{"formula": "orthorhombic Be2Cd2SeTe3", "sg": "Fmm2, #42", "xc": "HISS", "calculated band gap [eV]": 2.52}
{"formula": "CSe", "sg": "Pnma", "xc": "DD-r2SCANH", "calculated band gap [eV]": 4.79}